First-principles data

Formula  Method  Remark  Common logarithm of the rate constant of the back reaction in s⁻¹ per site, at 300 °C and unit coverages
BH2I* dissociation to BH2* + I* at the (111) surface of copper  harmonic transition-state theory on r²SCAN+rVV10//rev-vdW-DF2  the same calculation in rev-vdW-DF2 missed its lab check on barriers; no saddle, as the path falls straight to the products; a reactant or product has no intact minimum  7.4
Si2H6* → SiH3SiH2* + H* on the Si-terminated (10-11) surface of hexagonal MoSi2  harmonic transition-state theory on rev-vdW-DF2  this method missed its lab check on barriers; a bond is so stretched that an adsorbate may be little more than its pieces; the saddle is mainly another motion than the bond's breaking  2.1